Simulation summary

1. the reaction Ni(tmeda)Cl2* → Ni(tmeda)Cl* + Cl* on Ni/Si-terminated NiSi(111) precovered with 2.6 H per nm², 1.54 nm² cell, tmeda: tetramethylethylenediamine: optB88-vdW//rev-vdW-DF2 (remark: the same calculation in rev-vdW-DF2 missed its lab check on clean surfaces' barriers; any barrier to entering the layer is left out) saddle-point energy with respect to the gaseous reactant -1.82 eV
2. adsorbed CH3CH(CH3)OH → adsorbed CH3CH(CH3)O + adsorbed H on Rh(111) bearing 2.5 Me-amd ligands per nm², 1.57 nm² cell, Me-amd: N,N'-dimethylacetamidinate: RPBE//rev-vdW-DF2 (remark: any barrier to entering the layer is left out) saddle-point energy with respect to the gaseous reactant 1.63 eV
3. elementary step N2H4* → NH2NH* + H* on NH-covered Mo(321) with 12.6 preadsorbed NH per nm², slab cell with a surface area of 1.11 nm²: optB88-vdW//rev-vdW-DF2 (remark: the same calculation in rev-vdW-DF2 missed its lab check on clean surfaces' barriers; any barrier to entering the layer is left out) saddle-point energy with respect to the gaseous reactant -0.48 eV
4. surface reaction Si3H8* → SiH3SiHSiH3* + H* on silicon-terminated tetragonal MoSi2(112) precovered with 1.8 C6H6/nm², slab cell with a surface area of 1.65 nm²: RPBE//rev-vdW-DF2 saddle-point energy with respect to the gaseous reactant 1.31 eV